DFT results

r²SCAN gives Pt8Hg (space group P-3m1) a volume of 16 Å^3/atom.
r²SCAN predicts that the (1 0 1) surface of LiAgHgSnS<sub>4</sub> (space group I-4) has a surface energy of 0.4 J/m2.